Simulation summary

Formula & Symmetry & System & Theory & Remark & Result \\
\hline
FeSe & - & two-dimensional crystal, both in-plane lattice constants changed by +3% & PW91+SOC & doubtful & density of states within about 0.2 eV of the Fermi level 0.616 states/eV per atom \\
Ag₅PdSn₂ & Pmm2, orthorhombic & - & PBEsol & - & density of states within about 0.2 eV of the Fermi level 0.292 states/eV per atom \\
MoSnS₄ & Cmmm, orthorhombic & constrained to the VSnS₄ lattice & PBE & - & density of states within about 0.2 eV of the Fermi level 0.517 states/eV per atom; spin polarisation near the Fermi level 14.78 %; largest spin moment on one atom 0.728 μB \\
TaNbS3Se & P3m1 & +1.6% biaxial strain in the (0001) plane, other dimensions held & PBEsol & - & density of states within about 0.2 eV of the Fermi level 0.851 states/eV per atom \\